formula, system, functional, remark, result
gaseous NbCl5, name: niobium pentachloride, G0W0@ωB97X-D3(BJ)//ωB97X-D3(BJ), not checked against measurements, "binding energy of the occupied level numbered 1 from the HOMO, degenerate sets counted once 11.4 eV; binding energy of the occupied level numbered 2 from the HOMO, degenerate sets counted once 11.8 eV; binding energy of the occupied level numbered 3 from the HOMO, degenerate sets counted once 12.4 eV; binding energy of the occupied level numbered 4 from the HOMO, degenerate sets counted once 13.1 eV; binding energy of the occupied level numbered 5 from the HOMO, degenerate sets counted once 14.0 eV; binding energy of the occupied level numbered 6 from the HOMO, degenerate sets counted once 14.4 eV"
gaseous VCl3(NMe2), name: trichloro(dimethylamido)vanadium, G0W0@ωB97X-D3(BJ)//ωB97X-D3(BJ), not checked against measurements, "binding energy of the occupied level numbered 1 from the HOMO, degenerate sets counted once 9.2 eV; binding energy of the occupied level numbered 2 from the HOMO, degenerate sets counted once 9.8 eV; binding energy of the occupied level numbered 3 from the HOMO, degenerate sets counted once 10.2 eV; binding energy of the occupied level numbered 4 from the HOMO, degenerate sets counted once 11.1 eV; binding energy of the occupied level numbered 5 from the HOMO, degenerate sets counted once 11.6 eV; binding energy of the occupied level numbered 6 from the HOMO, degenerate sets counted once 11.9 eV"
gaseous SiH(NHtBu)2, name: bis(tert-butylamido)hydridosilicon, G0W0@ωB97X-D3(BJ)//ωB97X-D3(BJ), not checked against measurements, "binding energy of the occupied level numbered 1 from the HOMO, degenerate sets counted once 7.0 eV; binding energy of the occupied level numbered 2 from the HOMO, degenerate sets counted once 8.9 eV; binding energy of the occupied level numbered 3 from the HOMO, degenerate sets counted once 9.1 eV; binding energy of the occupied level numbered 4 from the HOMO, degenerate sets counted once 9.9 eV; binding energy of the occupied level numbered 5 from the HOMO, degenerate sets counted once 11.5 eV; binding energy of the occupied level numbered 6 from the HOMO, degenerate sets counted once 12.1 eV"
gaseous Ni(OMe), name: methoxonickel, G0W0@ωB97X-D3(BJ)//ωB97X-D3(BJ), not checked against measurements, "binding energy of the occupied level numbered 1 from the HOMO, degenerate sets counted once 7.8 eV; binding energy of the occupied level numbered 2 from the HOMO, degenerate sets counted once 8.6 eV; binding energy of the occupied level numbered 3 from the HOMO, degenerate sets counted once 8.7 eV; binding energy of the occupied level numbered 4 from the HOMO, degenerate sets counted once 9.0 eV; binding energy of the occupied level numbered 5 from the HOMO, degenerate sets counted once 9.1 eV; binding energy of the occupied level numbered 6 from the HOMO, degenerate sets counted once 9.3 eV"
gaseous MnCp(CO)(NH3), name: ammine(carbonyl)(cyclopentadienyl)manganese, G0W0@ωB97X-D3(BJ)//ωB97X-D3(BJ), not checked against measurements; a ground state's spin is unsure, "binding energy of the occupied level numbered 1 from the HOMO, degenerate sets counted once 5.8 eV; binding energy of the occupied level numbered 2 from the HOMO, degenerate sets counted once 6.0 eV; binding energy of the occupied level numbered 3 from the HOMO, degenerate sets counted once 6.5 eV; binding energy of the occupied level numbered 4 from the HOMO, degenerate sets counted once 7.3 eV; binding energy of the occupied level numbered 5 from the HOMO, degenerate sets counted once 7.6 eV; binding energy of the occupied level numbered 6 from the HOMO, degenerate sets counted once 8.6 eV"
gaseous SiH3Ph, name: phenylsilane, G0W0@ωB97X-D3(BJ)//ωB97X-D3(BJ), -, "binding energy of the occupied level numbered 1 from the HOMO, degenerate sets counted once 9.4 eV; binding energy of the occupied level numbered 2 from the HOMO, degenerate sets counted once 11.2 eV; binding energy of the occupied level numbered 3 from the HOMO, degenerate sets counted once 12.3 eV; binding energy of the occupied level numbered 4 from the HOMO, degenerate sets counted once 12.4 eV; binding energy of the occupied level numbered 5 from the HOMO, degenerate sets counted once 12.5 eV; binding energy of the occupied level numbered 6 from the HOMO, degenerate sets counted once 12.9 eV"
gaseous CH3Br, name: bromomethane, G0W0@ωB97X-D3(BJ)//ωB97X-D3(BJ), -, "binding energy of the occupied level numbered 1 from the HOMO, degenerate sets counted once 10.6 eV; binding energy of the occupied level numbered 2 from the HOMO, degenerate sets counted once 13.5 eV; binding energy of the occupied level numbered 3 from the HOMO, degenerate sets counted once 15.7 eV"
gaseous Sn(NCO)4, name: tetrakis(isocyanato)tin, G0W0@ωB97X-D3(BJ)//ωB97X-D3(BJ), -, "binding energy of the occupied level numbered 1 from the HOMO, degenerate sets counted once 11.9 eV"